Calculated properties

Calculations on Heusler MgNi₂In in No. 225 with r2SCAN yield a DOS near EF (about ±0.2 eV) of 0.595 states/eV per atom and an avg. Fermi velocity vF of 5.694 10⁵ m/s.